Computed values

Within vdW-DF-cx, CuAlAsCl [R3m, no. 160] (+1.2% equibiaxial strain in (0001)) is found to have a volume per atom of 22 Å³ per atom.